{"formula": "amorphous InGaZnO4 with a low mass density of 5.24 g cm⁻³", "case": "Ga atom (bonded to 5 O; 3.75 Å from the defect) at interstitial H (charge -1; as H on metal; nearest metals Zn at 1.7 Å, Zn at 1.8 Å, Zn at 3.5 Å, Ga at 3.6 Å and In at 3.7 Å)", "xc": "r²SCAN", "remark": "such values missed their lab check; a learned potential made the glass; usually not the lowest form at this charge; includes a lasting rearrangement of the glass", "⁷¹Ga quadrupole coupling constant (C_Q) [MHz]": -5.3, "EFG tensor asymmetry": 0.55}